Computed values

When GaB5N4P2 (Amm2) (at 1.5 GPa) is calculated with GFN1-xTB (tight binding), the cell volume per atom is 11.8 Å³/atom. We ran AM05 on In$_{5}$P$_{4}$As (R3m, No. 160) and found that its cell volume per atom is 26.5 Å³/atom. We ran LDA on VHfS$_{4}$ (I$\bar{4}$m2, No. 119) (external pressure of 5 GPa) and found that its magnetization M is 0.00 μB/atom. We ran HSEsol on HgMnRbCsF$_{6}$ (I$\bar{4}$m2, No. 119) and found that its magnetization M is 0.30 μB/atom. We ran PBE on PtIrMn$_{6}$ (P$\bar{6}$m2, No. 187) ((0001)-plane biaxial strain: +1.5%, cell clamped out of plane) and found that its mean nearest-neighbour distance is 2.451 Å, its min. Ir–1NN distance is 2.612 Å and its distance from iridium to the furthest atom in its first coordination sphere is 2.642 Å. When RuTiPb$_{2}$O$_{6}$ (I4/m, No. 87) (under uniaxial strain of -1.6% in the [001] direction) is calculated with PBEsol, the density of electronic states g(E) within roughly 0.2 eV on either side of the Fermi level is 0.329 states/eV per atom, the DOS spin polarization near E$_{F}$ is -43.71 %, the largest atomic spin magnetic moment is 1.291 μ_B, the E$_{strained}$ − E$_{unstrained}$ is 2.395 meV per atom and the uniaxial tensile stress (negative in compression) is -3.750 GPa. We ran PBEsol on Ni$_{5}$Pt$_{3}$PdFe$_{3}$ (Pmmm, No. 47) and found that its ΔH$_{f}$ is -0.10 eV per atom. We ran PBE on AlGaN$_{2}$ (P3m1, No. 156) (under biaxial strain of -1% in the (0001) plane) and found that its calculated bandgap is 2.92 eV. We ran HSE06@PBE on Ga$_{4}$ZnCdO$_{8}$ (F$\bar{4}$3m, No. 216) and found that its calculated bandgap is 3.32 eV. When Mo2S3Se (P-3m1) is calculated with PBE (remark: doubtful: it includes the strain energy of another functional's geometry), the total energy with respect to the P3m1-ordered phase is 0.789 meV per atom. When alpha-B (under uniaxial strain of +1.5% in the [1$\bar{1}$00] direction) is calculated with CHGNet 0.3.0 (machine-learned potential), the E$_{strained}$ − E$_{unstrained}$ is 0.306 meV per atom and the uniaxial tensile stress (negative in compression) is 0.832 GPa. We ran PBEsol on Ta2Nb3MoC6 (P3m1) and found that its lattice constant a is 3.133 Å, its unit cell dimension c is 15.30 Å, its mass per unit volume is 10.32 g/cm³, its mean nearest-neighbour distance is 2.206 Å, its min. Ta–1NN distance is 2.201 Å and its distance from tantalum to the furthest atom in its first coordination sphere is 2.214 Å. We ran PBEsol on PtIrGe$_{2}$ (Pmn2$_{1}$, No. 31) (external pressure of 9 GPa) and found that its calculated bandgap is 0.00 eV. When Cu$_{3}$MnN (P4/mmm, No. 123) is calculated with r2SCAN (remark: not the ground state), the density of electronic states g(E) within roughly 0.2 eV on either side of the Fermi level is 0.279 states/eV per atom, the DOS spin polarization near E$_{F}$ is -53.54 % and the largest atomic spin magnetic moment is 3.431 μ_B. When NaInO (P4/mmm, No. 123) (under biaxial strain of +1.2% in the (001) plane) is calculated with PET-OMAD-S (machine-learned potential), the cell volume per atom is 17.1 Å³/atom. We ran MACE-MPA-0 (machine-learned potential) on ZnGa$_{2}$O$_{4}$ (R3m, No. 160) and found that its cell volume per atom is 11.1 Å³/atom. We ran rev-vdW-DF2 on PtGe$_{4}$ (Ccce, No. 68) and found that its density of electronic states g(E) within roughly 0.2 eV on either side of the Fermi level is 0.271 states/eV per atom. We ran PBEsol on Ta4Nb3C7 (R-3m) (+1.5% biaxial strain in the (0001) plane) and found that its density of electronic states g(E) within roughly 0.4 eV on either side of the Fermi level is 0.338 states/eV per atom, its E$_{strained}$ − E$_{unstrained}$ is 9.052 meV per atom and its ⟨σ$_{∥}$⟩ (tension positive) is 8.961 GPa. We ran rev-vdW-DF2 on Nb2W2Se5Te3 (P3m1) and found that its density of electronic states g(E) within roughly 0.4 eV on either side of the Fermi level is 0.445 states/eV per atom. We ran PW91 on PdNi (R$\bar{3}$m, No. 166) (remark: doubtful: it includes the strain energy of another functional's geometry) and found that its ΔH$_{f}$ is 0.11 eV per atom. When 1T-SnSe$_{2}$ (P$\bar{3}$m1, No. 164) (under biaxial strain of +2% in the (0001) plane) is calculated with PBEsol+D3(BJ), the lowest q = 0 optical phonon frequency ν$_{opt}$ (minus sign if imaginary) is 140.9 cm^-1. We ran WC on alpha′-InAg$_{3}$ and found that its density of electronic states g(E) within roughly 0.2 eV on either side of the Fermi level is 0.307 states/eV per atom. When MgCd2Zn3O6 (Cm) (+2.4% biaxial strain in the (100) plane) is calculated with r2SCAN, the average electron effective mass is 0.18 m_e. When SrCaScTcO6 (F-43m) is calculated with PBEsol, the density of electronic states g(E) within roughly 0.2 eV on either side of the Fermi level is 0.494 states/eV per atom.